Computed values

We ran r2SCAN+rVV10 on the hexagonal ZrLa₃Sb₅(101̄0) surface [P6₃/mcm] (La termination above Sb) and found that its outer atoms move out from slab middle (La) is -0.25 Å.

We ran DFT-r2SCAN on the (100) surface of SbOCl [P21/c] (ending in Cl over Sb and Cl) and found that its outer atoms move out from slab middle (Cl) is -0.24 Å.

When the monoclinic WNb₉O₂₅(101̄) surface [C2] (half a layer of O termination above NbO) is calculated with r2SCAN+U, the outer atoms move out from slab middle (O) is -0.21 Å.

When the monoclinic VSnSr₂O₆(010) surface [P2₁/c] (O termination above O and Sr₂SnVO₂) is calculated with r2SCAN+U, the outer atoms move out from slab middle (O) is -0.23 Å.